Within r²SCAN, RbIrGe in #129 is found to have a G-modulus of 8 GPa and an E of 20 GPa.
KCu3O4 in #223 was studied in r2SCAN+U+rVV10, where its G-modulus equals 67 GPa and its E equals 174 GPa.
Er3Co2Ge3 in Cmcm was studied in r²SCAN, where its G-modulus equals 70 GPa and its E equals 172 GPa.
Within r2SCAN+rVV10, Sc4Bi3Te in Cmmm is found to have a G-modulus of 40 GPa and an E of 99 GPa.